Simulation summary

Calculations on the (0001) surface plane of KVTeO6 (P-31c) with r²SCAN yield a VBM depth below vacuum of 5.66 eV.
With r2SCAN+D4, we obtain for the (0001) surface plane of PtGe2Te2I2Cl2 (P-3m1) a VBM depth below vacuum of 4.32 eV.
Calculations on the (001) surface plane of InSbS4 (P2/m) with r2SCAN+rVV10 yield a VBM depth below vacuum of 6.61 eV.
Calculations on the (010) surface plane of monoclinic indium niobate with r²SCAN yield a VBM depth below vacuum of 7.30 eV.
With r²SCAN, we obtain for the (21-30) surface plane of scandium rhodium telluride ScRhTe (P6_3mc) a VBM depth below vacuum of 4.19 eV.
With r²SCAN, we obtain for the (011) surface plane of Tb2TeS2 (Immm) (remark: 4f levels left out) a VBM depth below vacuum of 5.92 eV.
Calculations on the (001) surface plane of NaBi3O3SICl (P2_1/m) with r2SCAN+rVV10 yield a VBM depth below vacuum of 6.38 eV.
With r²SCAN, we obtain for the (001) surface plane of lithium zinc tin sulfide Li2Zn3SnS6 (P-42_1m) a VBM depth below vacuum of 4.95 eV.